compound, symmetry, system, theory, result
Co3NiSiPb, P3m1, "uniaxial ε_[0001] = -1.5%, ε_⊥ = 0", PBEsol, ⟨d_NN⟩ 2.340 Å; minimum first-shell coordination distance d_min of Pb 2.600 Å; maximum first-shell bond length around lead 3.152 Å
Nb3ZrN4, C2/m, at the lattice parameters of Hf3ZrN4, r²SCAN, ⟨d_NN⟩ 2.206 Å; average distance from the Nb site to its 6 nearest neighbors 2.272 Å
Cu2NiO3, P4_2/mmc, "uniaxial ε_[110] = +2.4%, ε_⊥ = 0", PBE, ⟨d_NN⟩ 1.943 Å; minimum first-shell coordination distance d_min of Ni 1.914 Å; maximum first-shell bond length around nickel 1.914 Å
CoNi3Si8, Pmmm, "(001)-plane biaxial strain: +2%, cell clamped out of plane", PBE, ⟨d_NN⟩ 2.354 Å; minimum first-shell coordination distance d_min of Co 2.336 Å; maximum first-shell bond length around cobalt 2.371 Å